- tetragonal YNi4P2 (P4_2/mnm), (001) surface plane, thickness t = 5.3 Å: PBEsol+DMFT largest lasting moment of a d shell in the paramagnet 0.118 μB, largest instantaneous moment of a d shell 1.012 μB, mass enhancement of the quasiparticles 1.445
- Na2MnSnO4 (P2/m): PBEsol+DMFT largest lasting moment of a d shell in the paramagnet 4.842 μB, largest instantaneous moment of a d shell 4.857 μB
- CaMn2SnO6 (R3): PBEsol+DMFT largest lasting moment of a d shell in the paramagnet 4.806 μB, largest instantaneous moment of a d shell 4.826 μB
- tetragonal CrPt6Au (P4/mmm), substitutional Ga on the Pt site (next to 4 Au and 8 Pt), on 1 of 24 sublattice sites: PBEsol+DMFT largest lasting moment of a d shell in the paramagnet 3.298 μB, largest instantaneous moment of a d shell 3.590 μB
- Ba2SrMnSO5 (I4mm): PBEsol+DMFT largest lasting moment of a d shell in the paramagnet 2.493 μB, largest instantaneous moment of a d shell 2.848 μB
- tetragonal Hf2FeIr2CoGa2 (P-4m2), substitutional Al on the Ga site, 12.5% Al doping: PBEsol+DMFT largest lasting moment of a d shell in the paramagnet 0.648 μB, largest instantaneous moment of a d shell 1.698 μB
- tetragonal TiIrGa5 (P4/mmm), substitutional Sn on the Ga site (11-fold site), on 1 of 20 sublattice sites: PBEsol+DMFT largest lasting moment of a d shell in the paramagnet 0.178 μB, largest instantaneous moment of a d shell 1.659 μB
- monoclinic indium orthovanadate (C2/m): PBEsol+DMFT largest lasting moment of a d shell in the paramagnet 0.000 μB, largest instantaneous moment of a d shell 1.479 μB
- orthorhombic MnGaAl (Amm2), substitutional Zn on the Al site (site 1 of 2), on 1 of 12 sublattice sites: PBEsol+DMFT largest lasting moment of a d shell in the paramagnet 1.298 μB, largest instantaneous moment of a d shell 2.271 μB
- hexagonal Cr4ZnC2P (P-6m2), substitutional Cd on the Zn site, on 1 of 4 sublattice sites: PBEsol+DMFT largest lasting moment of a d shell in the paramagnet 0.572 μB, largest instantaneous moment of a d shell 2.067 μB
- Co3CuO (Pm-3m): PBEsol+DMFT largest lasting moment of a d shell in the paramagnet 1.112 μB, largest instantaneous moment of a d shell 1.630 μB, mass enhancement of the quasiparticles 4.225
- orthorhombic nickel cyanamide (Cmcm), substitutional P on the N site, on 1 of 16 sublattice sites: PBEsol+DMFT largest lasting moment of a d shell in the paramagnet 1.719 μB, largest instantaneous moment of a d shell 1.806 μB
- trigonal ZrNb2CN2 (P-3m1): PBEsol+DMFT largest lasting moment of a d shell in the paramagnet 0.060 μB, largest instantaneous moment of a d shell 1.639 μB
- monoclinic La3Co2Ni4 (C2/m): PBEsol+DMFT largest lasting moment of a d shell in the paramagnet 0.447 μB, largest instantaneous moment of a d shell 1.504 μB
- tetragonal FeRh4AuGa2 (P4/mmm), neutral Au vacancy, 32 atoms per supercell: PBEsol+DMFT largest lasting moment of a d shell in the paramagnet 2.869 μB, largest instantaneous moment of a d shell 3.032 μB
- trigonal MnHfSb2 (P-3m1), (10-10) surface plane, thickness t = 13.7 Å: PBEsol+DMFT largest lasting moment of a d shell in the paramagnet 3.541 μB, largest instantaneous moment of a d shell 3.684 μB